{"formula": "rhombohedral lanthanum bismuth antimonide La2BiSb", "sg": "R-3m", "xc": "r²SCAN+rVV10", "sunlight absorbed by an opaque piece [%]": 61, "daylight through a 10 nm film [%]": 38, "width of hyperbolic range [eV]": 0.00, "mean interband ε2 from 800 to 2500 nm": 11}
{"formula": "monoclinic calcium zinc phosphide Ca3Zn2P4", "sg": "C2/m", "xc": "r2SCAN", "sunlight absorbed by an opaque piece [%]": 68, "daylight through a 10 nm film [%]": 54, "width of hyperbolic range [eV]": 0.00, "mean interband ε2 from 800 to 2500 nm": 0.66}
{"formula": "hexagonal Sr-Zn-Sn compound SrZnSn", "sg": "P63/mmc", "xc": "r2SCAN", "sunlight absorbed by an opaque piece [%]": 49, "daylight through a 10 nm film [%]": 23, "width of hyperbolic range [eV]": 0.00, "mean interband ε2 from 800 to 2500 nm": 11}
{"formula": "CaLaBiO", "sg": "P4/nmm", "xc": "r²SCAN+rVV10", "sunlight absorbed by an opaque piece [%]": 70, "daylight through a 10 nm film [%]": 51, "width of hyperbolic range [eV]": 0.00, "mean interband ε2 from 800 to 2500 nm": 2.8}
{"formula": "trigonal Zn2YbSrO2S2", "sg": "P3m1", "xc": "r2SCAN", "sunlight absorbed by an opaque piece [%]": 84, "daylight through a 10 nm film [%]": 82, "width of hyperbolic range [eV]": 0.00, "mean interband ε2 from 800 to 2500 nm": 1.6}
{"formula": "rhombohedral calcium tin arsenide CaSn2As2", "sg": "R-3m", "xc": "r²SCAN+rVV10", "sunlight absorbed by an opaque piece [%]": 53, "daylight through a 10 nm film [%]": 23, "width of hyperbolic range [eV]": 0.00, "mean interband ε2 from 800 to 2500 nm": 9.1}
{"formula": "Y6NiTe5", "sg": "C2/m", "xc": "r²SCAN+rVV10", "sunlight absorbed by an opaque piece [%]": 66, "daylight through a 10 nm film [%]": 58, "width of hyperbolic range [eV]": 0.00, "mean interband ε2 from 800 to 2500 nm": 14}
{"formula": "tetragonal La-Y-Bi compound La2YBi3", "sg": "I4/mmm", "xc": "r²SCAN+rVV10", "sunlight absorbed by an opaque piece [%]": 59, "daylight through a 10 nm film [%]": 34, "width of hyperbolic range [eV]": 0.00, "mean interband ε2 from 800 to 2500 nm": 11}
{"formula": "PdHf3S6", "sg": "R-3", "xc": "r2SCAN", "sunlight absorbed by an opaque piece [%]": 66, "daylight through a 10 nm film [%]": 55, "width of hyperbolic range [eV]": 0.00, "mean interband ε2 from 800 to 2500 nm": 11}
{"formula": "CoSc2IrO8", "sg": "Cmmm", "xc": "r²SCAN+U", "sunlight absorbed by an opaque piece [%]": 66, "daylight through a 10 nm film [%]": 49, "width of hyperbolic range [eV]": 0.00, "mean interband ε2 from 800 to 2500 nm": 8.2}
{"formula": "monoclinic Sn5GeSe6", "sg": "C2/m", "xc": "r²SCAN+rVV10", "sunlight absorbed by an opaque piece [%]": 40, "daylight through a 10 nm film [%]": 8, "width of hyperbolic range [eV]": 0.00, "mean interband ε2 from 800 to 2500 nm": 23}
{"formula": "tetragonal Al2Rh2CoCrTi2", "sg": "P-4m2", "xc": "r2SCAN", "sunlight absorbed by an opaque piece [%]": 47, "daylight through a 10 nm film [%]": 18, "width of hyperbolic range [eV]": 0.00, "mean interband ε2 from 800 to 2500 nm": 27}
{"formula": "orthorhombic SnY4GeC", "sg": "Cmcm", "xc": "r2SCAN", "sunlight absorbed by an opaque piece [%]": 55, "daylight through a 10 nm film [%]": 28, "width of hyperbolic range [eV]": 0.00, "mean interband ε2 from 800 to 2500 nm": 18}
{"formula": "CuSnO(AsO4)", "sg": "C2/c", "xc": "r2SCAN", "sunlight absorbed by an opaque piece [%]": 87, "daylight through a 10 nm film [%]": 87, "width of hyperbolic range [eV]": 0.00, "mean interband ε2 from 800 to 2500 nm": 2.7}
{"formula": "orthorhombic Ba-Pd-Pt compound Ba4PdPt3", "sg": "Pmm2", "xc": "r2SCAN", "sunlight absorbed by an opaque piece [%]": 56, "daylight through a 10 nm film [%]": 35, "width of hyperbolic range [eV]": 0.00, "mean interband ε2 from 800 to 2500 nm": 18}
{"formula": "monoclinic calcium silver oxide CaAgO2", "sg": "C2/m", "xc": "r2SCAN", "sunlight absorbed by an opaque piece [%]": 60, "daylight through a 10 nm film [%]": 58, "width of hyperbolic range [eV]": 0.80, "mean interband ε2 from 800 to 2500 nm": 20}
{"formula": "tetragonal cesium gadolinium bismuth sulfide Cs2Gd2Bi2S", "sg": "I4/mmm", "xc": "r²SCAN+rVV10", "sunlight absorbed by an opaque piece [%]": 70, "daylight through a 10 nm film [%]": 45, "width of hyperbolic range [eV]": 0.03, "mean interband ε2 from 800 to 2500 nm": 3.2}
{"formula": "trigonal barium copper zinc phosphide Ba3Cu2Zn2P4", "sg": "P-3m1", "xc": "r2SCAN", "sunlight absorbed by an opaque piece [%]": 65, "daylight through a 10 nm film [%]": 35, "width of hyperbolic range [eV]": 0.00, "mean interband ε2 from 800 to 2500 nm": 0.96}
{"formula": "TaO2", "sg": "Pbca", "xc": "r2SCAN", "sunlight absorbed by an opaque piece [%]": 65, "daylight through a 10 nm film [%]": 41, "width of hyperbolic range [eV]": 0.00, "mean interband ε2 from 800 to 2500 nm": 2.6}
{"formula": "AuTe2Cl", "sg": "Cmcm", "xc": "r²SCAN+rVV10", "sunlight absorbed by an opaque piece [%]": 54, "daylight through a 10 nm film [%]": 27, "width of hyperbolic range [eV]": 0.00, "mean interband ε2 from 800 to 2500 nm": 14}
{"formula": "tetragonal AuAg2AsSe4", "sg": "I-4", "xc": "r²SCAN+rVV10", "sunlight absorbed by an opaque piece [%]": 66, "daylight through a 10 nm film [%]": 49, "width of hyperbolic range [eV]": 0.00, "mean interband ε2 from 800 to 2500 nm": 12}
{"formula": "cubic copper gallium oxide Cu6GaO8", "sg": "Fm-3m", "xc": "r2SCAN", "sunlight absorbed by an opaque piece [%]": 73, "daylight through a 10 nm film [%]": 69, "mean interband ε2 from 800 to 2500 nm": 9.6}
{"formula": "TaSb2", "sg": "C2/m", "xc": "r2SCAN", "sunlight absorbed by an opaque piece [%]": 52, "daylight through a 10 nm film [%]": 20, "width of hyperbolic range [eV]": 0.00, "mean interband ε2 from 800 to 2500 nm": 17}
{"formula": "cubic Zr-Ru-Ir-Ga compound ZrRuIrGa", "sg": "F-43m", "xc": "r2SCAN", "sunlight absorbed by an opaque piece [%]": 48, "daylight through a 10 nm film [%]": 20, "mean interband ε2 from 800 to 2500 nm": 20}